HSE06 predicts that a Hf<sub>Al</sub> center in θ-Al<sub>2</sub>O<sub>3</sub> (q = 0, S = 1/2, 6-fold coordinated Al site with a mean O–Al distance of 1.93 Å, approximate Cs symmetry) has a combined contribution of all aluminum atoms to the net spin magnetisation of 0.21 electrons, a combined contribution of all hafnium atoms to the net spin magnetisation of 0.43 electrons and a combined contribution of all oxygen atoms to the net spin magnetisation of 0.35 electrons.

DD-PBE0 on HSE06 geometries gives the Zn<sub>Al</sub>–Vac<sub>Al</sub> pair in wurtzite AlN (charge state 0, S = 1, approximately Cs symmetry) (remark: the ground state is unsure; may be spin-contaminated) a combined contribution of all aluminum atoms to the net spin magnetisation of 0.02 electrons, a combined contribution of all nitrogen atoms to the net spin magnetisation of 1.99 electrons and a combined contribution of all zinc atoms to the net spin magnetisation of -0.01 electrons.

PBEsol on HSE06 geometries gives the Al<sub>Si</sub>–Al<sub>Si</sub> pair in sinoite (Si<sub>2</sub>N<sub>2</sub>O) (defect charge -1, electron spin 1/2, point symmetry ~C1) a combined contribution of all aluminum atoms to the net spin magnetisation of 0.00 electrons, a combined contribution of all nitrogen atoms to the net spin magnetisation of 0.90 electrons, a combined contribution of all oxygen atoms to the net spin magnetisation of 0.09 electrons and a combined contribution of all silicon atoms to the net spin magnetisation of 0.02 electrons.

r²SCAN on HSE06 geometries gives the Al<sub>Hf</sub>–W<sub>Hf</sub> pair in HfZrO<sub>4</sub> in Pc (polar orthorhombic phase, Hf/Zr in alternating (001) planes, q = -1, S = 1, approx. C1 symmetry) a combined contribution of all aluminum atoms to the net spin magnetisation of 0.00 electrons, a combined contribution of all hafnium atoms to the net spin magnetisation of 0.03 electrons, a combined contribution of all oxygen atoms to the net spin magnetisation of 0.42 electrons, a combined contribution of all tungsten atoms to the net spin magnetisation of 1.47 electrons and a combined contribution of all zirconium atoms to the net spin magnetisation of 0.08 electrons.